Calculated properties

orthorhombic Mo7TeF48 in Immm; HSE06+D3; net magnetic moment μ 0.00 μB/atom
orthorhombic TiSnO4 in Cmmm; r2SCAN+rVV10; net magnetic moment μ 0.00 μB/atom
trigonal SrZn4O5 in P3m1; r2SCAN+rVV10; net magnetic moment μ 0.00 μB/atom
monoclinic Y6GaSe5 in C2/m; r2SCAN+rVV10; net magnetic moment μ 0.00 μB/atom
monoclinic NbTe5 in P21/m; r2SCAN+D4 (remark: the magnetic order is undecided); net magnetic moment μ 0.04 μB/atom
triclinic Ag16Al15SbSe8S24 in P1; r2SCANh; net magnetic moment μ 0.00 μB/atom
monoclinic La24ScTi7O48 in Cm; r2SCAN+U (remark: the magnetic order is undecided); net magnetic moment μ 0.09 μB/atom
trigonal Li2HfF6 (lithium hexafluorohafnate) in P-31m; r²SCAN; net magnetic moment μ 0.00 μB/atom
orthorhombic AuAsI in Cmcm; r2SCAN+rVV10; net magnetic moment μ 0.00 μB/atom
monoclinic Hf2NiAs in P21/m; r²SCAN; net magnetic moment μ 0.00 μB/atom
hexagonal CaRh3Ga2 in P6/mmm; r²SCAN; net magnetic moment μ 0.00 μB/atom
cuspidine-type Gd4Ga2O9; r²SCAN (remark: the magnetic order is undecided); net magnetic moment μ 0.00 μB/atom
Ti2NbO6 in P-31m; r²SCAN; net magnetic moment μ 0.11 μB/atom
triclinic Sr7AgTi6Ir2O24 in P1; HSE; net magnetic moment μ 0.07 μB/atom
tetragonal Ga2GeTe in I-42d; HSE; net magnetic moment μ 0.00 μB/atom
tetragonal SrCa2Mg in P4mm; r²SCAN; net magnetic moment μ 0.00 μB/atom